compound; symmetry; case; theory; remark; result
4H-silicon carbide; -; C–vacancy defect pair (C_Si–V_Si); r2SCAN; "C_Si–v_Si can rearrange into a lower defect; v_Si can rearrange into a lower defect"; "pairing energy (positive = bound) for C_Si^{×} + V_Si^{×} ⇌ (C_Si-V_Si)^{×} 0.38 eV; pairing energy (positive = bound) for C_Si^{×} + V_Si′ ⇌ (C_Si-V_Si)′ 0.27 eV; pairing energy (positive = bound) for C_Si^{×} + V_Si′′ ⇌ (C_Si-V_Si)′′ 0.29 eV; pairing energy (positive = bound) for C_Si^{×} + V_Si′′′ ⇌ (C_Si-V_Si)′′′ 0.24 eV"
Li2HPO3·H2O; P21/c; vacancy on the H sublattice, Wyckoff 4e, x = 0.08, y = 0.74, z = 0.25; r2SCAN+rVV10 with HSE06 band edges; -; "E(+1/0) - E_VBM 1.00 eV; E_CBM - E(+1/0) 6.91 eV; E(0/-1) - E_VBM 2.25 eV; E_CBM - E(0/-1) 5.67 eV"